{"compound": "WC", "space_group": "P-6m2", "system": "H migration by the interstitial mechanism, no tunneling, in the fastest direction, along [001], under 1 bar of H2, as if the solution stayed dilute and no compound formed", "method": "r²SCAN+rVV10 + harmonic transition-state theory on rescaled r²SCAN geometries and vibrations", "remark": "not checked against measurements", "log10 permeability in atoms/(m·s) at 100 °C": 2.5, "log10 permeability in atoms/(m·s) at 400 °C": 10.3, "log10 permeability in atoms/(m·s) at 800 °C": 13.9}
{"compound": "P42/nmc tetragonal Hf0.5Zr0.5O2, Sc on 6.25% of cation sites, compensating O vacancies on 1.56% of O sites", "system": "in-plane lattice fixed to the polar phase's (111) plane at +3% biaxial strain, most stable orientation of this phase, one Hf15Zr15Sc2O63 special quasirandom structure", "method": "r²SCAN+rVV10", "remark": "the tetragonal cell is distorted, and is tetragonal only on average", "mean Bader net atomic charge on scandium [e]": 2.12, "mean Bader net atomic charge on hafnium [e]": 2.73, "mean Bader net atomic charge on zirconium [e]": 2.69, "mean Bader net atomic charge on oxygen [e]": -1.36}
{"compound": "H_O in a-InGaZnO4 (cooling rate 3 K/ps)", "system": "charge 0, H coordinated to In at 1.77 Å, nearest-neighbour O of H at 2.44 Å", "method": "DFT-r2SCAN", "remark": "a learned potential made the glass", "H Bader charge [e]": -0.40}
{"compound": "5-layer stack of MoS2 in AbA BcB CbC BaB AcA stacking", "system": "stacking notation starts at the bottom, capitals mark anions", "method": "r²SCAN+rVV10", "vdW gap d_vdW between layers 1 and 2 from the bottom (atomic plane to atomic plane) [angstrom]": 3.099, "vdW gap d_vdW between layers 2 and 3 from the bottom (atomic plane to atomic plane) [angstrom]": 3.111, "vdW gap d_vdW between layers 3 and 4 from the bottom (atomic plane to atomic plane) [angstrom]": 3.091, "vdW gap d_vdW between layers 4 and 5 from the bottom (atomic plane to atomic plane) [angstrom]": 3.100}
{"compound": "reaction of surface-bound Mo(NH2)Br with one hydrogen adatom that leaves Mo(NH2) and HBr adsorbed on the Mo/N-terminated (001) face of beta-phase Mo2N", "method": "RPBE//rev-vdW-DF2", "remark": "this method puts whole depositions too far uphill; the program warned about an electronic state", "ΔE of reaction with adsorbates at infinite separation [eV]": 2.63}
{"compound": "W(110)/a-HfO2/W(110) (+6.2 O/nm²)", "system": "model's 32 O atoms bonded to four Hf in the amorphous HfO2 in a stack", "method": "PBEsol on r²SCAN geometries", "remark": "atoms' shifts narrowly missed their lab check; one small model of the interface; the stack has a lower, rebuilt form; the shift's zero is unsure by a few tenths of an eV", "average initial-state O 1s core-level shift relative to the mean line in amorphous HfO2 3 to 5.5 Å from the metal [eV]": 0.19, "lowest O 1s binding energy shift in the initial-state approximation, relative to the average binding energy in amorphous HfO2 at 3–5.5 Å from the metal [eV]": -0.27, "maximum initial-state O 1s core-level shift relative to the mean line in amorphous HfO2 3 to 5.5 Å from the metal [eV]": 0.54}
{"compound": "amorphous Ta2O5 film surface with an areal OH density of 4.7/nm²", "system": "reaction O-[C5H13O2Si]* + Hf(NMe2)4 → O-Hf(NMe2)3* + [C5H13O2Si]NMe2 (Hf(NMe2)4 = tetrakis(dimethylamido)hafnium) at a full inhibitor layer of trimethoxy(propyl)silane (bound by Si(nPr)(OMe)3 + H* → SiC5H13O2* + CH4O; 1.6 per nm²), supercell area 1.27 nm², p_gas = 10 Pa", "method": "transition-state theory on HSE06-D3(BJ)//r²SCAN+rVV10", "remark": "not checked against measurements; an unconfirmed saddle; one patch of a glass that a learned potential made; the slab has a lower form; with estimated vibrations", "log10 of the rate constant from the adsorbed state in s⁻¹ at 250 °C": -13.1}
{"compound": "Σ5 (310)[001] symmetric tilt GB in CsCl-type RuAl with S on Al sites", "system": "solute coverage 1.18 atoms/nm²", "method": "PBEsol + Landauer transport", "remark": "the same calculation in r2SCAN missed its lab check on pure metals' clean boundaries; may not be converged", "change in specific resistance relative to the clean grain boundary [fΩ m²]": 0.010, "resistance–area product (RA) [fΩ m²]": 2.25, "average reflection probability R [%]": 74.7, "areal Landauer conductance [×10¹⁵ S/m²]": 0.3319}
{"compound": "vacant O site in amorphous Ga2O3", "system": "N = 180 atoms, sample 6, EF − E_CBM = 0, with respect to ½O2", "method": "DFT-r2SCAN", "remark": "a learned potential made the glass; not checked against measurements; corrected for the glass's own relaxation", "E_form (q = +2, most stable site) [eV]": 3.01}
{"compound": "(101) surface of α-cristobalite SiO2 with 4.9 Q³ silanols/nm²", "system": "band of the umbrella of CH3 bonded to O (mixed with the antisymmetric deformation of CH3 bonded to C; one mode per cell) at the reacting site after the step O-H* + Hf(MeCp)2Me(OMe) → O-Hf(MeCp)2(OMe)* + CH4, A_cell = 1.6 nm²", "method": "r²SCAN+rVV10", "remark": "not checked against measurements; the product may have lower forms", "IIR per cell (E ⊥ surface) [km/mol]": 0.3}
{"compound": "bare silicon (001) surface with a 2×1 reconstruction", "system": "gain peak (mostly the Si-H stretch of SiH bonded to three Si) in the infrared difference spectrum (after less before, reacting groups only, field normal to the surface, 20 cm-1 line width) of the step NH3(g) → NH2* + H* (at the two atoms of one dimer (bare Si and bare Si)), A_cell = 2.4 nm²", "method": "r²SCAN+rVV10", "remark": "the product may have lower forms", "harmonic frequency [cm-1]": 2155}
{"compound": "3C-SiC", "space_group": "F-43m", "system": "interstitial Mg, charge +2, no free-carrier scattering, 1e20 defects/cm³", "method": "r²SCAN + T-matrix and Boltzmann transport", "remark": "this method missed its lab check on dopants that give free carriers; the defect's scattering is probably a little low; may not be converged in the phonon mesh", "lattice thermal conductivity κL at 200 K [W/mK]": 447, "lattice thermal conductivity κL at 400 K [W/mK]": 208, "lattice thermal conductivity κL at 600 K [W/mK]": 141}
{"compound": "clean W(110)", "system": "C atom (bonded to H and 2 O, and to W of the surface) of intact adsorbed HCOOH, areal coverage of 0.88 per square nanometer", "method": "r²SCAN+rVV10", "bond distance R(C–H) [angstrom]": 1.09, "minimum C–O bond length [angstrom]": 1.44, "d_max(C–O) [angstrom]": 1.46, "C–W bond length to the surface [angstrom]": 2.19, "z coordinate relative to the highest non-hydrogen atom of the slab without adsorbate [angstrom]": 1.9}
{"compound": "ZrCl4 on hydroxyl-covered monoclinic HfO2 (-111) with μ1-OH, bridging OH and H2O densities of 2.3, 2.3 and 2.3 nm⁻², respectively", "system": "molecular adsorption, coverage 0.76 nm⁻²", "method": "r²SCAN+rVV10", "remark": "a bond of the surface opens", "minimum Cl-Hf distance between adsorbate Cl and surface Hf [angstrom]": 2.69, "minimum Zr-O distance between adsorbate Zr and surface O [angstrom]": 2.13, "shortest donor-H-to-acceptor distance in O-H···Cl hydrogen bonds from the surface [angstrom]": 2.13, "largest Δd(Zr-Cl) on adsorption [angstrom]": 0.222}
{"compound": "gas-phase reaction TiCl4(py) → TiCl4 + pyridine", "system": "py: pyridine", "method": "CCSD(T)//PBE0-D3(BJ)", "remark": "not checked against measurements", "BDE_298 [kJ/mol]": 67.4}
{"compound": "slab model of the orthorhombic Pca21 Hf0.5Zr0.5O2 (001) surface (free-standing, 2 cation layers)", "system": "bulk polarization along c, layer-by-layer Hf/Zr ordering, no adsorbates, face labels follow the as-cut polarization", "method": "one-shot HSE06 on r²SCAN+rVV10 orbitals and geometries", "remark": "not checked against measurements; the film left that phase as it relaxed, and what it became depends on the search; the k-mesh can miss a band edge", "ionization energy (IE) of the surface toward which the polarization points [eV]": 8.28, "ionization energy of the negative polar surface [eV]": 8.28, "EA (positive polar face) [eV]": 2.47, "electron affinity of the negative polar surface [eV]": 2.46, "calculated energy gap (counting any surface states) [eV]": 5.8}
{"compound": "the aqueous cleavage of the Ga-As bond of Ga(OH)2(H2O)-AsH2 (a cluster model of GaAs) by water", "system": "3 further explicit waters, in pure water, hydrolysis", "method": "ωB97M-V/SMD//B3LYP-D4", "remark": "this method missed its lab check; no saddle was found, so a constrained structure stands in for it; includes the metal's uptake of water; the metal may hold too few waters", "ΔE_elec of the Ga–As bond-breaking transition state TS2 vs. separated reactants [kJ/mol]": 56.0}
{"compound": "amorphous oxide with a metal composition of In:Ga:Zn = 5:1:3", "system": "O atom (bonded to 1 In, 1 Ga and 1 Zn; 2.44 Å from the defect) at interstitial H (charge +1; as a hydroxyl; nearest metals Zn at 2.3 Å, In at 2.6 Å, In at 2.7 Å, In at 2.7 Å and Zn at 3.0 Å)", "method": "DFT-r2SCAN", "remark": "such values missed their lab check; a learned potential made the glass", "C_Q(¹⁷O) [MHz]": 4.71, "asymmetry parameter η of the electric field gradient tensor": 0.60}
{"compound": "amorphous oxide with a metal composition of In:Ga:Zn = 2:1:2", "system": "In atom (bonded to 5 O; 3.50 Å from the defect) at an O vacancy holding one H (charge +1; as H on metal; the missing O was bonded to 2 In, 1 Ga and 1 Zn; nearest metals Zn at 1.9 Å, In at 2.2 Å, Ga at 2.4 Å, In at 2.6 Å and Zn at 3.1 Å)", "method": "DFT-r2SCAN", "remark": "such values missed their lab check, which had only other elements; a learned potential made the glass", "¹¹⁵In quadrupolar coupling constant C_Q [MHz]": 293, "asymmetry parameter η of the electric field gradient tensor": 0.45}
{"compound": "clean Ru(0001)", "system": "reaction Ru(EtCp)2 → C14H17Ru* + H* (by C-H scission; Ru(EtCp)2 = bis(ethylcyclopentadienyl)ruthenium) at a full inhibitor layer of 1,3-dimethylimidazol-2-ylidene (bound by IMe → C5H7N2* + ½ H2; 3.8 per nm²), slab cell with a surface area of 1.57 nm²", "method": "optB88-vdW//r²SCAN+rVV10", "remark": "not checked against measurements", "E(adsorbed products) − E(separated reactants) [eV]": 2.04}
{"compound": "Al2O3 on In3GaZn2O8 (both amorphous)", "system": "In atom (bonded to 4 O at 2.14 to 2.29 Å and 1 Zn at 2.60 Å; 2.2 Å from the defect's centre; 4.6 Å into the amorphous In3GaZn2O8 from the interface) at an O vacancy (charge 0; 2.8 Å into the amorphous In3GaZn2O8 from the interface) in a stack", "method": "DFT-HSE06", "remark": "one small model of the interface; includes a wider rearrangement of the stack", "q_IAO(In) in the ground state [e]": 0.55}
{"compound": "gaseous PH(OMe)", "system": "name: hydrido(methoxo)phosphorus", "method": "ωB97M-V//ωB97X-D3(BJ)", "contribution of phosphorus 3p atomic orbitals to the molecular orbital holding the excess electron in the relaxed anion [%]": 91, "excess-electron orbital RMS radius (optimised anion) [angstrom]": 1.8}
{"compound": "Be and Si co-doped wurtzite AlN (12.5% and 12.5% of cation sites, respectively)", "system": "fully relaxed, single Al36Be6Si6N48 SQS, single domain", "method": "DFT-r2SCAN", "remark": "the same calculation in r2SCAN+rVV10 missed its lab check", "piezoelectric strain coefficient d33 [pm/V]": 4.1, "piezoelectric strain coefficient d31 [pm/V]": -1.7, "piezoelectric strain coefficient d15 [pm/V]": -1.9, "effective d33,f of a film clamped by its substrate, along c [pm/V]": 3.15}
{"compound": "the gas-phase reaction SiF(CH3)3 → SiF(CH3)2 + CH3", "method": "RPBE//PBE0-D3(BJ)", "remark": "not checked against measurements", "298 K enthalpy of reaction [kJ/mol]": 348.1}